Simulation summary

monoclinic hafnium oxide in P2_1/c, No. 14, lutetium–vacancy complex (Lu(Hf)–V(O)), charge 0, spin 1/2, on the O site with 3 Hf at a mean 2.08 Å, about C1 symmetry, nucleus: Hf with 7 O at 2.04 to 2.25 Å, 3.38 Å from the atom with the most spin by PBEsol on HSE06 geometries (remark: hardly checked against measurements for such a metal; the orbital term is left out, and may be large; the isotropic part lacks core polarization) => ¹⁷⁷Hf Fermi contact hyperfine interaction 18.1 MHz, dipolar ¹⁷⁷Hf hyperfine coupling constant T (A∥ = a_iso + 2T) 0.44 MHz
HfZrO4 in Pc, F on O's site next to F on O's site, polar orthorhombic phase, Hf and Zr in alternate (001) planes, charge -1, spin 1/2, on the O site with 1 Hf and 2 Zr at a mean 2.11 Å and the O site with 1 Hf and 2 Zr at a mean 2.11 Å, about C1 symmetry, nucleus: Hf with 7 O at 2.04 to 2.26 Å, 5.79 Å from the atom with the most spin by PBEsol on HSE06 geometries (remark: hardly checked against measurements for such a metal; this charge is never the stable one; the isotropic part lacks core polarization) => ¹⁷⁷Hf Fermi contact hyperfine interaction 22.3 MHz, dipolar ¹⁷⁷Hf hyperfine coupling constant T (A∥ = a_iso + 2T) 0.57 MHz